At the r²SCAN+rVV10 with HSE06 band edges level, the MgTiO3(0001)/GaSb(111)A heterointerface shows a valence offset (film less substrate) of -4.47 eV and a conduction offset (film less substrate) of 0.179 eV.

At the r²SCAN+rVV10 with HSE06 band edges level, the LiZnN(100)/Gd2Ti2O7(100) heterointerface (remark: 4f levels left out) shows a valence offset (film less substrate) of 3.09 eV and a conduction offset (film less substrate) of 0.494 eV.

According to r²SCAN+rVV10 with HSE06 band edges, the SnS2(0001)/Si(111) heterointerface has a valence offset (film less substrate) of -1.11 eV and a conduction offset (film less substrate) of 0.0600 eV.

According to r²SCAN+rVV10 with HSE06 band edges, Pm-3m CsPbBr3(100) on P4/nmm SrTiN2(001) has a valence offset (film less substrate) of 0.526 eV and a conduction offset (film less substrate) of -0.368 eV.

According to r²SCAN+rVV10 with HSE06 band edges, Cmcm MgTi2O5(001) on R-3c Al2O3(01-12), fit 2 has a valence offset (film less substrate) of 0.361 eV and a conduction offset (film less substrate) of -3.39 eV.

According to r²SCAN+rVV10 with HSE06 band edges, the InGaSb2(100) [zincblende (110)]/ScVO4(100) heterointerface has a valence offset (film less substrate) of 3.91 eV.

At the r²SCAN+rVV10 with HSE06 band edges level, the CuCl(110)/ZnO(11-20) heterointerface shows a valence offset (film less substrate) of 1.62 eV and a conduction offset (film less substrate) of 1.46 eV.

At the r²SCAN+rVV10 with HSE06 band edges level, the La2O2S(0001)/hexagonal MoTe2(0001) heterointerface shows a valence offset (film less substrate) of -0.548 eV and a conduction offset (film less substrate) of 2.33 eV.

At the r²SCAN+rVV10 with HSE06 band edges level, the tetragonal ZrO2(001)/Cs2Se3(010) heterointerface shows a valence offset (film less substrate) of -2.84 eV and a conduction offset (film less substrate) of 1.21 eV.

At the r²SCAN+rVV10 with HSE06 band edges level, the MgTi2O5(110)/In2O3(100) heterointerface shows a valence offset (film less substrate) of -0.438 eV and a conduction offset (film less substrate) of 1.41 eV.

At the r²SCAN+rVV10 with HSE06 band edges level, the AgI(110)/InGaO3(10-12) heterointerface shows a valence offset (film less substrate) of 2.70 eV and a conduction offset (film less substrate) of 1.68 eV.

According to r²SCAN+rVV10 with HSE06 band edges, the NaErS2(10-14)/GaAs(110) heterointerface, fit 2 (remark: 4f levels left out) has a valence offset (film less substrate) of -1.55 eV and a conduction offset (film less substrate) of 0.282 eV.